DFT results

TmOsB2 (space group Pnma) / r²SCAN / bulk modulus B_0 227 GPa
CrFe2 (space group P-3m1) / r2SCAN+SOC / spin magnetization 1.37 T
CaYAg2Ga4 (space group Amm2) / r²SCAN / N(E_F) 0.27 per eV per atom
Li2CaUSe4 (space group P2/m) / r²SCAN / atomic volume 23.8 Å³/atom